First-principles data

compound  symmetry  case  functional  remark  result
3R-molybdenum(IV) sulfide  -  -  r²SCAN+D3(BJ)  -  lowest optical phonon at the zone centre (negative if imaginary) 289.4 cm⁻¹
Nb<sub>6</sub>C<sub>3</sub>N  R3  -  MACE-MPA-0 (machine-learned potential)  -  lowest optical phonon at the zone centre (negative if imaginary) 136.1 cm⁻¹
Ba<sub>2</sub>SrCa<sub>7</sub>Mg<sub>2</sub>  I4mm  -  r2SCAN meta-GGA  -  lowest optical phonon at the zone centre (negative if imaginary) 44.45 cm⁻¹
molybdenum diphosphide (MoP<sub>2</sub>)  Cmc2<sub>1</sub>  under biaxial strain of -1% in the (100) plane  DFT (PBEsol)  -  lowest optical phonon at the zone centre (negative if imaginary) 220.5 cm⁻¹
Hg3Zn2Te5  I-4m2  +2.4% uniaxial strain along [001]  BEEF-vdW  doubtful: the result may have an error that comes from the set-up or the analysis  lowest optical phonon at the zone centre (negative if imaginary) -59.35 cm⁻¹
cubic caesium silver indium chloride  -  in the unit cell of Cs<sub>2</sub>AgBiCl<sub>6</sub>  DFT (PBEsol)  -  lowest optical phonon at the zone centre (negative if imaginary) 35.94 cm⁻¹; birefringence (extraordinary less ordinary index) 0.000
Mg<sub>4</sub>Bi<sub>2</sub>O  I4/mmm  -  DFT (PBEsol)  -  lowest optical phonon at the zone centre (negative if imaginary) 60.36 cm⁻¹
Cu<sub>2</sub>GaAlO<sub>4</sub>  Pmma  -  r2SCAN meta-GGA  -  lowest optical phonon at the zone centre (negative if imaginary) 62.75 cm⁻¹
In<sub>4</sub>P<sub>2</sub>AsSb  P3m1  -  HSE06 hybrid DFT  -  lowest optical phonon at the zone centre (negative if imaginary) 33.53 cm⁻¹
elemental phosphorus (P)  P2/m  under uniaxial strain of +0.5% in the [010] direction  r²SCAN+D3(BJ)  -  lowest optical phonon at the zone centre (negative if imaginary) 159.0 cm⁻¹
CsLuTe<sub>2</sub>  R-3m  -  AM05  -  lowest optical phonon at the zone centre (negative if imaginary) 52.95 cm⁻¹
reidite (ZrSiO4)  I41/a  +0.8% biaxial strain in the (001) plane  HSE06 hybrid DFT  -  lowest optical phonon at the zone centre (negative if imaginary) 200.6 cm⁻¹
HfTaN  P3m1  -  DFT (PBEsol)  -  lowest optical phonon at the zone centre (negative if imaginary) 108.5 cm⁻¹; resistivity from phonons at 300 K (in the basal plane) 25.18 μΩ cm; resistivity from phonons at 300 K (along c) 15.69 μΩ cm; electron-phonon coupling constant λ 0.220; electrons' mean free path at 300 K 12.54 nm
YP5  P21/m  -1.6% uniaxial strain along [010]  r2SCAN meta-GGA  -  lowest optical phonon at the zone centre (negative if imaginary) 105.8 cm⁻¹
CsNa<sub>2</sub>BiF<sub>6</sub>  R3  -  HSE06 hybrid DFT  -  lowest optical phonon at the zone centre (negative if imaginary) 58.41 cm⁻¹
InGaSe<sub>2</sub>Te  Cm  -  PET-OMat-S+D3(BJ) (machine-learned potential)  -  lowest optical phonon at the zone centre (negative if imaginary) 13.54 cm⁻¹
alpha-AgGaO2  R-3m  +2% uniaxial strain along [11-20], other dimensions held  r2SCAN meta-GGA  -  lowest optical phonon at the zone centre (negative if imaginary) 81.86 cm⁻¹
MoRhAl  I4mm  -  HSE06 hybrid DFT  -  lowest optical phonon at the zone centre (negative if imaginary) 170.8 cm⁻¹
GaAl<sub>3</sub>BAs<sub>5</sub>  R3m  -  GFN1-xTB (tight binding)  -  lowest optical phonon at the zone centre (negative if imaginary) 29.61 cm⁻¹
MgZrPd<sub>2</sub>  Fm-3m  -  r2SCAN meta-GGA  -  lowest optical phonon at the zone centre (negative if imaginary) 88.80 cm⁻¹
Sn<sub>2</sub>GeSiO<sub>8</sub>  Imm2  -  DFT (PBEsol)  -  lowest optical phonon at the zone centre (negative if imaginary) 125.2 cm⁻¹; mean electronic relative permittivity 4.360; long-wavelength refractive index (mean over directions) 2.088
Hf2NiGa3  R-3m  -  r2SCAN meta-GGA  -  lowest optical phonon at the zone centre (negative if imaginary) 94.33 cm⁻¹
BaGeAs  P-6m2  -  PET-MAD-S 1.6 (machine-learned potential)  -  lowest optical phonon at the zone centre (negative if imaginary) -81.92 cm⁻¹
TaW<sub>4</sub>  R-3m  -  HSE06 hybrid DFT  -  lowest optical phonon at the zone centre (negative if imaginary) 171.2 cm⁻¹